compound & symmetry & system & method & remark & result & experiment \\
\hline
Sc$_{4}$BiSe$_{3}$ & #47 & +1.2% uniaxial strain along [010] & DFT-LDA & - & electronic density of states near the Fermi level (within about 0.2 eV) 0.588 states/eV per atom & - \\
SrAuO2 & R-3m & - & MACE-MPA-0 (machine-learned potential) & - & E$_{f}$ -1.56 eV atom⁻¹ & - \\
MnGaGe & P4/nmm & spins ferromagnetic & GGA-PBEsol & - & E$_{f}$ -0.15 eV atom⁻¹ & - \\
Ga$_{4}$SnSb$_{2}$Te & #42 & +0.8% biaxial strain in the (001) plane & r²SCAN & - & distance from tin to the furthest atom in its first coordination sphere 2.617 angstrom; out-of-plane strain ε$_{⊥}$ for the (001) orientation -0.672 % & - \\
TaGa$_{2}$O$_{4}$ & #74 & - & HSE & - & calculated energy gap 0.00 eV & - \\
CoPt$_{3}$Ti$_{3}$Al & #21 & - & EAM (force field) & - & VRH shear modulus G 47.45 GPa; Young's modulus E in the Hill approximation 130.7 GPa; Poisson's ratio (Voigt–Reuss–Hill average) 0.377; longitudinal sound velocity v$_{l}$ (polycrystalline) 4.675 km/s; v$_{t}$ (polycrystal) 2.075 km/s; elastic-constant Debye temperature T$_{D}$ 280.6 K & - \\
C$_{14}$H$_{12}$O$_{8}$S$_{4}$ & #2 & - & r2SCAN+D3(BJ) & - & hole effective mass m$_{h}$* harmonically averaged over directions 2.168 m_e & - \\
Ca$_{2}$SiS$_{4}$ (calcium thiosilicate) & #11 & - & vdW-DF-C09 & - & calculated minimum direct energy gap 2.651 eV & - \\
C$_{4}$Br$_{2}$F$_{6}$Te & #15 & at 1.5 GPa & r2SCAN+rVV10 & - & calculated minimum direct energy gap 2.561 eV & - \\
Al5Ga3Sb4As4 & Cm & - & GGA-PBEsol & - & lowest optical-branch frequency at the BZ center (negative for an imaginary mode) 38.33 1/cm & - \\
Ga$_{5}$BN$_{5}$P & #8 & - & PET-MAD-S 1.6 (machine-learned potential) & - & V/N 11.6 Å³/atom & - \\
Zr$_{3}$S$_{3}$Se$_{2}$Te & #156 & - & MS1 & - & electronic density of states near the Fermi level (within about 0.2 eV) 0.184 states/eV per atom & - \\
Sr3Al2Cd4 & C2/m & on the lattice of Sr3Al2Sn4 & HISS & - & calculated energy gap 0.00 eV & - \\
TiRh$_{4}$Zn$_{2}$Ge & #123 & P4/mmm order with 33% unlike pairs & SevenNet-l3i5 (machine-learned potential) & - & V/N 14.1 Å³/atom & - \\
Mg$_{2}$CdTe$_{3}$ & #139 & - & SevenNet-0 (machine-learned potential) & - & V/N 27.5 Å³/atom & - \\
Sn$_{2}$WMoS$_{8}$ & #156 & -1.5% uniaxial strain along [1-100], other dimensions held & r2SCAN0 & doubtful: the step to a band edge, which was taken from another method's bands, may not hold here & calculated energy gap 1.07 eV & - \\
B2 RhGa & #221 & - & DFT-LDA & - & bulk modulus B 229 GPa & - \\
Au$_{6}$In$_{2}$Sb & #12 & - & GGA-PBEsol & without LO-TO splitting & highest-frequency Γ mode without LO–TO splitting 149 1/cm & - \\
KAs$_{4}$N$_{3}$O$_{6}$ & #191 & - & r2SCAN+rVV10 & - & median of the optical transition energies 7.657 eV & - \\
Zn$_{3}$Cd$_{3}$SSe$_{5}$ & #156 & - & PET-OMat-S (machine-learned potential) & - & V/N 26.1 Å³/atom & - \\
ScAuSnS3 & Cmcm & - & PET-OMat-S (machine-learned potential) & without LO-TO splitting & highest-frequency Γ mode without LO–TO splitting 339 1/cm & - \\
LuSiO & R-3m & - & r²SCAN & - & E$_{f}$ -2.35 eV atom⁻¹ & - \\
MgAs$_{2}$ & #64 & on the lattice of MgP2 & r²SCAN & - & mean NN distance 2.453 angstrom; As-site bond length averaged over the 2 nearest neighbours 2.363 angstrom & - \\
Cs2BaPb2Te4 & C2/m & +3.6% shear strain between [001] and [010] & HSE12 & - & calculated minimum direct energy gap 1.599 eV & - \\
Sr$_{2}$LuNbO$_{6}$ & #12 & - & WC & - & calculated minimum direct energy gap 3.091 eV & - \\
SiBr$_{4}$ (silicon(IV) bromide) & #217 & - & revM06 & - & calculated energy gap 7.25 eV & - \\
Hf$_{4}$Sb$_{2}$AsP & #164 & - & r2SCAN+SOC & - & electronic density of states near the Fermi level (within about 0.2 eV) 0.205 states/eV per atom & - \\
CdMg$_{3}$Se$_{4}$ & #25 & - & HSE03 & - & calculated energy gap 2.70 eV & - \\
Mn$_{3}$As & #182 & - & GGA-PBEsol & not the ground state & theoretical density 7.074 g/cc; mean NN distance 2.373 angstrom; lattice constant a 5.596 angstrom; c 4.150 angstrom; As-site bond length averaged over the 6 nearest neighbours 2.373 angstrom & - \\
VNi$_{2}$Al & #123 & +2% biaxial strain in the (001) plane & GGA-PBEsol & - & calculated energy gap 0.00 eV & unstrained VNi2Al (Heusler, Fm-3m): band gap 0 eV (a metal, no gap) \\
K2Fe2AlGaH12 & C2 & +3% biaxial strain in the (001) plane & PET-OMAD-S+D3(BJ) (machine-learned potential) & - & V/N 10.0 Å³/atom & - \\
Zr$_{4}$PtIn$_{3}$ & #123 & - & r²SCAN & - & elastic constant C$_{33}$ 160.4 GPa; elastic constant C$_{44}$ 75.64 GPa; Poisson's ratio (Voigt–Reuss–Hill average) 0.294; longitudinal sound velocity v$_{l}$ (polycrystalline) 4.472 km/s; v$_{t}$ (polycrystal) 2.414 km/s; elastic-constant Debye temperature T$_{D}$ 290.6 K & - \\